[HSE06] SnCdO3 (Cmcm), lattice parameters set to SrSnO3 values (remark: without LO-TO splitting): highest Γ-point phonon frequency = 616 cm⁻¹